DFT results

- bare CoSi2(111), ending in a Si-Co-Si trilayer, surface Si atom (bonded to 4 Co; 2.9 Å below the surface's top heavy atom; one of 9 alike): r2SCAN+rVV10 minimum bond distance r_min(Si–Co) 2.30 Å, maximum Si–Co bond length 2.31 Å